{"formula": "diamond-cubic Ge", "sg": "Fd-3m", "case": "Hg on Ge's site, at the measured lattice, charge -1, spin 1/2, about Cs symmetry, nucleus: Ge with 4 Ge at 2.44 to 2.46 Å, 6.23 Å from the atom with the most spin, mean of 2 alike", "xc": "DFT-HSE06", "remark": "probably depends on the cell's size; sensitive to the k-mesh; the isotropic part lacks core polarization", "a_iso(⁷³Ge) [MHz]": -4.93, "⁷³Ge axial hyperfine parameter b (defined by A∥ = a + 2b) [MHz]": -1.96}
{"formula": "zincblende SiGe", "case": "Hg incorporated on the Si sublattice (Hg_Si), an ordered alloy, charge -1, spin 1/2, about Cs symmetry, nucleus: Ge with 4 Si at 2.40 to 2.41 Å, 3.82 Å from the atom with the most spin, mean of 2 alike", "xc": "r2SCAN on HSE06 geometries", "remark": "sensitive to the k-mesh; the isotropic part lacks core polarization", "a_iso(⁷³Ge) [MHz]": -9.19, "⁷³Ge axial hyperfine parameter b (defined by A∥ = a + 2b) [MHz]": -2.09}